First-principles data

Zn3SnO2F6 (space group P2/m, #10) was studied in DD-r²SCANH with spin-orbit coupling, where its energy by which the lowest direct gap exceeds the band gap with the DD-r2SCANH functional equals 0.00 eV.

Within DD-r²SCANH with spin-orbit coupling, YGaS3 (space group Ama2, #40) is found to have an energy by which the lowest direct gap exceeds the band gap with the DD-r2SCANH functional of 0.00 eV.